First-principles data

CeFeCoGe2 [I-4m2], -1% biaxial strain in the (001) plane; PBEsol; energy difference ΔE with respect to the unstrained lattice: 2.888 meV atom⁻¹; mean in-plane normal stress in the tension-positive convention: -2.600 GPa